Calculated properties

formula & space group & method & remark & total magnetic moment per atom [μ_B/atom] \\
\hline
V6IrSi & Pm-3 & r2SCAN & - & 0.0 \\
Zr$_2$NaTe$_3$ & #160 & r2SCAN & the magnetic order is undecided & 0.1 \\
TaWTe & P4/nmm & r2SCAN+rVV10 & - & 0.0 \\
TlPd$_5$P$_3$ & #63 & r2SCAN & - & 0.0 \\
rock-salt MnO & Fm-3m & r2SCAN+U & - & 0.0 \\
ZnNa$_2$GeS$_4$ & #82 & r2SCAN & - & 0.0 \\
TaAcSiO$_6$ & #149 & r2SCAN & - & 0.0 \\
ZnOHCl & #31 & r2SCAN & - & 0.0 \\